First-principles data

## 6R-CaSi₂ [R3̄m], neutral silicon vacancy (site 1 of 2), 24-atom host supercell
r2SCAN meta-GGA results
remark: doubtful
electronic DOS in a window of about ±0.4 eV centered on the Fermi energy: 0.194 states/eV per atom

## monoclinic Pt₃Ni₅ [C2/m], gold-for-nickel substitution (next to 9 Ni and 3 Pt), 1 of 15 replaced
r²SCAN+rVV10 results
electronic DOS in a window of about ±0.4 eV centered on the Fermi energy: 0.858 states/eV per atom
spin polarization around the Fermi energy: -55.41 %
total magnetization of the cell: 14.6 Bohr magnetons
highest spin magnetic moment among all atomic sites: 1.006 Bohr magnetons

## rhombohedral Hf₄Zr₂TiN₇ [R3m], carbon-for-nitrogen substitution (site 4 of 7), doped with 14.3% carbon
GGA-PBEsol results
electronic DOS in a window of about ±0.4 eV centered on the Fermi energy: 0.305 states/eV per atom

## tetragonal In₃BiTe₄ [I4/mmm]
r2SCAN meta-GGA results
electronic DOS in a window of about ±0.4 eV centered on the Fermi energy: 0.446 states/eV per atom